Q: What does CAM-B3LYP give for RuIn3 in P42/mnm (+3% biaxial strain in the (110) plane)?
A: The calculated lowest direct band-gap energy E_dir is 3.158 eV.

Q: What does revTPSS give for CdZn4S2Se3 in Imm2 (-3% biaxial strain in the (100) plane)?
A: The calculated lowest direct band-gap energy E_dir is 1.382 eV.

Task: estimate the evGW0@r2SCAN result for cubic Ba₃GeO₅ in P-43m.
Answer: calculated lowest direct band-gap energy E_dir 4.100 eV

Q: What does PBEsol give for orthorhombic SrPtH₄ in Immm?
A: The calculated lowest direct band-gap energy E_dir is 1.826 eV.